Simulation summary

HSE06 with spin–orbit coupling run on interface of InₓGa₁₋ₓAs (x = 0.8125) with AlAs₁₋ₓSbₓ (x = 0.5625) on a (001) In₀.₇₅Al₀.₂₅As substrate finished: electron barrier from the first layer into the second = 1.04 eV, hole barrier from the first layer into the second = 0.0242 eV, calculated first layer's gap = 0.406 eV, calculated second layer's gap = 1.47 eV